{"compound": "aqueous [Ce(SO4)2(H2O)6]⁻", "system": "tricapped trigonal prismatic, doublet, ligand bound by 3 sulfuryl O; ligand, in any protonation state: sulfate", "method": "B3LYP-D4/C-PCM with 12 explicit outer waters", "mean bond length from Ce to the ligand's sulfuryl O [Å]": 2.566, "average Ce–Ow bond distance [Å]": 2.616, "number of H-bonds donated to outer-shell waters": 8, "number of H-bonds accepted from outer-shell waters": 9}